PBE+D3(BJ) gives a sheet of HfTiTe10 in Amm2 (1 layer) a ΔE_f of -0.26 eV per atom.

PBE gives In3Al3P2Sb4 in No. 8 a ΔE_f of -0.14 eV per atom.

r2SCAN predicts that Al5PAs4 in No. 82 (remark: doubtful: it includes the strain energy of another functional's geometry) has a ΔE_f of -0.65 eV per atom.

Measurements on Sb2Se3 (Pnma) find a formation enthalpy of -127.7 kJ/mol (298 K). r2SCAN gives Sb2Se3 in No. 62 (remark: doubtful: it includes the strain energy of another functional's geometry) a ΔE_f of -0.27 eV per atom.

PBEsol predicts that Mg2PCl in P-6m2 has a ΔE_f of -0.95 eV per atom.

WC predicts that WSiC2 in R3m (remark: doubtful: it includes the strain energy of another functional's geometry) has a ΔE_f of 0.28 eV per atom.

PBE gives TaMoCo2 in Pmmm (remark: doubtful: it includes the strain energy of another functional's geometry) a ΔE_f of -0.01 eV per atom.

PBE gives thiospinel NiRh2S4 a ΔE_f of -0.47 eV per atom.

LDA gives PtPdSi2 in Pmn21 a ΔE_f of -0.69 eV per atom.

PBEsol predicts that MgHgCd2Te4 in I-4 has a ΔE_f of -0.43 eV per atom.

LDA predicts that a nanosheet of Zr2TiS3Se3 in No. 146 (1 layer thick) (remark: doubtful: it includes the strain energy of another functional's geometry) has a ΔE_f of -1.45 eV per atom.

PBE gives Ti2TaNi3Ge3 in No. 38 a ΔE_f of -0.52 eV per atom.

SevenNet-0 (machine-learned potential) predicts that In3Ga3AsP2Sb3 in No. 6 has a ΔE_f of -0.18 eV per atom.

PET-OMat-S (machine-learned potential) gives Hf3Ti5N4 in No. 38 a ΔE_f of -1.32 eV per atom.

PBE gives Pd2SnGe in No. 31 (remark: doubtful: it includes the strain energy of another functional's geometry) a ΔE_f of -0.45 eV per atom.

LDA gives GaAlInB5N8 in No. 6 (remark: doubtful: it includes the strain energy of another functional's geometry) a ΔE_f of -0.85 eV per atom.

r2SCAN predicts that BiSbSeTe2 in C2/m (remark: doubtful: it includes the strain energy of another functional's geometry) has a ΔE_f of -0.25 eV per atom.

PBE gives Cu4AgAl in No. 6 a ΔE_f of -0.04 eV per atom.

LDA predicts that a nanosheet of ZnTiAs2S8 in No. 5 (1 layer thick) (remark: doubtful: it includes the strain energy of another functional's geometry) has a ΔE_f of -0.40 eV per atom.

PBE gives NaLi2CuTiSe4 in P-42m a ΔE_f of -1.05 eV per atom.

PBE gives TaWSi4 in Cmmm a ΔE_f of -0.34 eV per atom.

PBEsol predicts that NbWTe4 in No. 31 has a ΔE_f of -0.30 eV per atom.

PBE gives Gd4Lu3ScO12 in No. 2 (remark: doubtful) a ΔE_f of -3.44 eV per atom.

r2SCAN gives Mg2CdZn3O6 in No. 146 a ΔE_f of -1.96 eV per atom.